At the GGA-PBEsol level, a single Al atom adsorbed at a close-packed step of Rh(100) shows a closest Rh contact distance at the base of the step of 2.46 Å, a Bader charge at the foot of the step of 1.43 e and a size of the Hirshfeld local spin moment at the step foot of 0.00 μB.